compound  case  functional  remark  binding energy of 3 H relative to free atoms (positive = bound), in charge state 0 before and after [eV]  binding energy of 3 H atoms with respect to free atoms, positive for bound, Fermi level at the middle of the Si₀.₇₅Ge₀.₂₅ band gap [eV]
Si vacancy with added 3 H near the interface of pseudomorphic Si0.75Ge0.25 on Si(001)  Si side of interface 1, d = 3.4 Å  HISS  one site in one model; a nearby site is lower; a lower state of another sort isn't counted; not checked against measurements  9.81  9.81